DFT results

Crystal, Case, Theory, Remark, Lu-I internuclear distance [Å]
gaseous LuI, name: lutetium monoiodide, ωB97X-D3(BJ), -, 2.698
gaseous LuI⁻, "doublet, anion of: lutetium monoiodide", ωB97X-D3(BJ), more diffuse functions might bind the anion more, 2.776